Formula, Symmetry, Case, Method, Remark, Result
monoclinic Ti3MoN2, "C2/m, no. 12", -, DFT-r2SCAN, -, calculated band gap 0.00 eV
rhombohedral BSiPN4, "R3, no. 146", "neutral missing phosphorus atom, supercell size: 49 atoms", DFT-HSE06, -, calculated widest gap near the Fermi level 2.511 eV; calculated gap between filled and empty levels 2.511 eV; net spin moment of the cell 1 μB; largest spin moment on one atom 0.286 μB
Ti3WAl2, P4/mmm, -, DFT-r2SCAN, -, lattice constant a 3.235 Å; lattice constant c 9.230 Å
rhombohedral Zr3TaS8, "R-3m, no. 166", "nanosheet, 2L", HSE06+D3(BJ), -, calculated band gap 0.00 eV
tetragonal Pd4Pt4Si3Ge, "I4mm, no. 107", -, SOGGA, -, formation energy -0.66 eV per atom
tetragonal TiPd2Sn, "I4/mmm, no. 139", "(100) surface, 8.5-Å-thick slab", r2SCAN+D3(BJ)-ATM, -, surface energy 1.80 J/m²
hexagonal CrPd3Cu3, "P63/m, no. 176", "(0001) surface, 8.8-Å-thick slab", DFT-HSE06, not the ground state, work function 4.74 eV
Sc2NiAg, P4/mmm, "(110) surface, 9.0 Å film", DFT-HSE06, -, work function 3.32 eV